transition-state theory on r2SCAN+rVV10 (no better than guessing on published processes) predicts that the initial uptake of RuO4 after the inhibitor 3-hexyne (100 Pa; a layer with a one-molecule gap in each cell wherever it stays) on adsorbate-free Cu(111) against model SiOCH (methylated a-SiO2, 2.8 Si-bound CH3 and 1.4 OH per square nanometre) (precursor at 10 Pa) (remark: this method missed its lab check on sticking probabilities; first steps on ideal surfaces, not a film's selectivity; one patch of a glass that a learned potential made; the slab may have a lower form; this approach missed its lab check on selectivity; uptake on Cu(111) may be too high; uptake on SiOCH may be too low) has a log10(R_Cu(111)/R_SiOCH) for uptake at 250 °C of 11.5 and a log10(R_Cu(111)/R_SiOCH) for uptake at 350 °C of 10.2.